Computed values

ordered In0.75Ga0.25As [P3m1, no. 156] / PBE (remark: doubtful: the cell and its end members may not have kept one structure) / energy of mixing from InAs and GaAs in the P63mc structure: 20.98 meV/atom
ordered In0.25Ga0.75As [P3m1, no. 156] / PBE (remark: doubtful: the cell and its end members may not have kept one structure) / energy of mixing from InAs and GaAs in the P63mc structure: 21.93 meV/atom